Computed values

At the DFT-r2SCAN level, CaB₂C₂ (I4/mcm, #140) shows an atomic volume of 10.6 A^3/atom.
At the HSE12 level, the (101) facet of Ta₅W₄Pt (P4/mmm, #123) (thickness t = 12.7 Å) shows an E_vac − EF of 3.89 eV.